First-principles data

Task: estimate the DFT-PBEsol result for a MgRuGa(100) slab (space group No. 38) (slab thickness = 6.3 Å).
Answer: calculated energy gap 0.00 eV

Q: What does MACE-MPA-0 (machine-learned potential) give for a neutral Ga-on-In antisite (site 1 of 2) in Sc2In2GaN5 (space group R3m) (30-atom cell, from the pure elements)?
A: The ΔEf is -0.57 eV.

Task: estimate the r²SCAN+D3(BJ) result for B_{C} in MgZr₃C₂ (space group No. 194) (1-in-12 replacement).
Answer: substitution energy 1.20 eV

Task: estimate the GAM result for a film, in (010) orientation, of Ba₂PtAuAl₄ (thickness ≈ 8 Å, indices referred to the ordered cell, Sn substituted for the outermost Al).
Answer: electron work function 3.59 eV

Task: estimate the DFT-r2SCAN result for V_{Ta} (q = 0) in TaRhCoZn (space group No. 119) (supercell size: 32 atoms).
Answer: average nearest-neighbor outward relaxation at the defect site -0.030 Å and maximum host-atom displacement 0.087 Å

Task: estimate the DFT-HSE06 result for HfPd₆Al (space group No. 123).
Answer: N(E) within ~0.4 eV of EF 0.242 states/eV per atom

Task: estimate the DFT-PBEsol result for a neutral Sc vacancy (11-fold site) in Sc5Ge3 (space group Fmmm) (32-atom cell, Ge-rich).
Answer: ΔEf 0.93 eV

Q: What does r²SCAN-L give for Ni₅Cu₇ (space group No. 156)?
A: The N(E) within ~0.4 eV of EF is 0.829 states/eV per atom, the spin polarisation near the Fermi level is -43.79 % and the largest atomic spin magnetic moment is 0.538 μ_B.

Task: estimate the DFT-HSE06 result for the (010) surface of SrMgZn2F8 (space group Cmmm) (3.5 Å film).
Answer: mean distance to the closest neighbouring atom 2.009 Å, film thickness (nucleus to nucleus) 2.525 Å and minimum atomic pair distance r_min 1.888 Å

Task: estimate the DFT-HSE06 result for a Fr₂AgAuCl₆(100) slab (space group No. 139) (slab thickness = 3.6 Å).
Answer: calculated energy gap 2.56 eV

Q: What does DFT-HSE06 give for a Sr₆N₂OF₃(010) slab (space group No. 12) (slab thickness = 11.1 Å) (remark: doubtful: it includes the strain energy of another functional's geometry)?
A: The γ_surf is 0.58 J/m2.

Task: estimate the r²SCAN+D3(BJ)-ATM result for Ga_{Sn} in Ag₅InSn (space group No. 123) (1-in-4 replacement) (remark: doubtful).
Answer: N(E) within ~0.4 eV of EF 0.361 states/eV per atom